At the HSE06 ΔSCF on r2SCAN+rVV10 geometries level, a surface N atom (bonded to 2 Si, and to Pt of the adsorbate; 0.3 Å below the adsorbate-free surface's top heavy atom) beside reacted Pt(MeCp)Me3 (split into C9H15Pt (on N and Si) and H (on N)) on pristine β-Si3N4(0001) (adsorbed at an areal density of 0.67/nm²) (remark: its lab check passed, but had no case like this; the surface is metastable, as it has a lower form; other products may be lower) shows a N 1s BE (vs. E_vac of the adsorbate-free surface, one-point calibration to experiment) of 401.74 eV and a N 1s core-level shift with respect to the substrate line of -0.91 eV.